crystal	case	theory	remark	result
a-InGaZnO4 (6.9 OH/nm²)	band of the O-H stretch of weakly hydrogen-bonded OH bonded to Ga and In (one mode per cell) at the reacting site before the step O-H* + O-SiH3* → (O)2SiH2* + H2 (earlier: SiH3(NiPr2) binds at O-H and loses NiPr2 as HNiPr2), slab model with a cell area of 1.2 nm²	rev-vdW-DF2	one small patch, and a learned potential made the glass	mean length of the stretching bonds 0.979 Å
bare Pt(111)	band of the symmetric Pt-O stretch of O bonded to three Pt (mixed with the Pt-O stretch of O bonded to Pt and Ru; one mode per cell) at the reacting site after the step RuO4 → RuO3* + O*, 1.1 nm² cell	DFT (PBEsol)	the product may have lower forms	mean length of the stretching bonds 2.028 Å
clean (110) surface of tungsten	band of the Mo-Cl stretch of Cl bonded to Mo and W (one mode per cell) at the reacting site after the step MoCl4* → MoCl3* + Cl* (earlier: MoCl5 dissociates at its bond to Cl), slab model with a cell area of 1.1 nm²	r2SCAN+rVV10	the product may have lower forms	mean length of the stretching bonds 2.387 Å; Cartesian force constant between the bond's two atoms (along the bond) 7.6 eV/Å²; share of the named motion in the band 72 %
aminated m-HfO2(001) (bridging NH2: 3.8 nm⁻², bridging OH: 3.8 nm⁻²)	band of the antisymmetric Si-C stretch of CH3 bonded to Si (mixed with the rock of CH3 bonded to Si; 2 modes per cell) at the reacting site after the step N-H* + SiMe3(NMe2) → N-SiMe3* + HNMe2, slab model with a cell area of 1.1 nm²	r2SCAN+rVV10	the product may have lower forms	mean length of the stretching bonds 1.871 Å; Cartesian force constant between the bond's two atoms (along the bond) 14.5 eV/Å²; share of the named motion in the band 62 %
α-cristobalite SiO2(101) with a single-silanol density of 4.9 nm⁻²	band of the Si-O stretch of OH bonded to Si (mixed with the bend of OH bonded to Si; motion of the slab's own bonds; 6 modes per cell) at the reacting site before the step O-H* + Mo(NtBu)2(NMe2)2 → O-Mo(NtBu)2(NMe2)* + HNMe2, slab model with a cell area of 1.6 nm²	r2SCAN+rVV10	-	mean length of the stretching bonds 1.630 Å; Cartesian force constant between the bond's two atoms (along the bond) 26.3 eV/Å²; share of the named motion in the band 54 %
β-Si3N4(0001) surface terminated with 6.0 NH2 and 6.0 NH per nm²	band of the N-H stretch of weakly hydrogen-bonded NH bonded to two Si (2 modes per cell) at the reacting site after the step N-H* + N-Hf(NH2)3* → (N)2Hf(NH2)2* + NH3 (earlier: HfCl4 binds at N-H and loses Cl as HCl, then NH3 replaces the grafted group's Cl with NH2, releasing HCl (three times)), slab model with a cell area of 1.5 nm²	rev-vdW-DF2	the product may have lower forms	mean length of the stretching bonds 1.029 Å
hydroxylated α-Al2O3(0001) surface with 15.3 bridging OH groups per nm²	band of the antisymmetric Al-O stretch of OH bonded to two Al (one mode per cell) at the reacting site after the step O-H* + O-HfCl3* → (O)2HfCl2* + HCl (earlier: HfCl4 binds at O-H and loses Cl as HCl), slab model with a cell area of 1.4 nm²	r2SCAN+rVV10	the product may have lower forms	mean length of the stretching bonds 1.833 Å; Cartesian force constant between the bond's two atoms (along the bond) 9.4 eV/Å²
(10-10) face of AlN whose topmost Al atoms each carry one NH2 and whose topmost N atoms each carry one H	band of the Al-N stretch of NH2 bonded to Al and Hf (one mode per cell) at the reacting site after the step N-H* + Hf(NMe2)4 → N-Hf(NMe2)3* + HNMe2, slab model with a cell area of 0.9 nm²	rev-vdW-DF2	the product may have lower forms	mean length of the stretching bonds 1.884 Å